{"formula": "regular aluminum-oxygen bond near the interface of amorphous HfO2 on amorphous Al2O3", "case": "1.3 Å into the amorphous Al2O3 from interface 1, total charge 0, reaction: Al-O + H2 → Al-H + H-O", "xc": "HSE06 + transition-state theory with a kT/h prefactor", "remark": "one path at one site in one model; the bonds that change differ from those named; not checked against measurements", "log10 of the zero-point-corrected forward rate per second (at 125 °C)": -2.9, "log10 of the zero-point-corrected forward rate per second (at 400 °C)": 3.8, "log10 of the zero-point-corrected reverse rate per second (at 125 °C)": 8.1, "log10 of the zero-point-corrected reverse rate per second (at 400 °C)": 10.3}
{"formula": "AlMe3 adsorbed on α-cristobalite SiO2(101) with 4.9 Si-H per nm²", "case": "coverage 0.61 per nm², intact", "xc": "rev-vdW-DF2//r2SCAN+rVV10", "remark": "not checked against measurements", "adsorption energy (against half a free Al2Me6 molecule) [eV]": -0.03}
{"formula": "unsupported (101) slab of rutile SnO2 (space group P42/mnm) containing 6 cation layers", "case": "in-plane lattice relaxed, with areas as cut, bare", "xc": "one-shot HSE06 on r2SCAN+rVV10 orbitals and geometries", "remark": "not checked against measurements; a one-shot gap may be too wide; the k-mesh can miss a band edge", "electron affinity (mean of both faces) [eV]": 5.94, "theoretical band gap (counting any surface states) [eV]": 2.54}
{"formula": "rhodium aluminide", "sg": "No. 221", "case": "freestanding [111]-oriented nanowire, 0.96 nm in diameter,, 28 atoms per repeat, as Al14Rh14", "xc": "RPBE on rescaled r2SCAN geometries", "density of states at the Fermi level [states/(eV atom)]": 0.812}